First-principles data

Compound, Method, Formation enthalpy [eV/atom]
manganese germanium phosphide chalcopyrite, LAK, -0.32